DFT-PBEsol run on AlInGaP3 (space group Pm), 1 + 1 superlattice finished: average distance d_avg from In to the 4 nearest atoms = 2.512 Å, average distance d_avg from Al to the 4 nearest atoms = 2.369 Å